Calculations on intermetallic MnCo4Ni4 (space group I4/mmm) with r²SCAN yield a magnetic moment per atom of 1.5 μB per atom.
Calculations on SrHfPb2O6 (space group F-43m) with TASK yield an electron band mass of 0.38 m_e.